## unsupported 6-cation-layer (100) slab cleaved from ferroelectric o-HfO2 (Pca21), polar axis c, 1×2 cell, bare, doped with 1 Al for Hf and 1 interstitial H per 51 Å² cell, dopants in the outermost cation layer
one-shot HSE06 on r2SCAN+rVV10 orbitals and geometries results
remark: not checked against measurements; the doped film is only metastable
solution energy (taking up corundum and H2O and giving off monoclinic HfO2): -1.141 eV per Al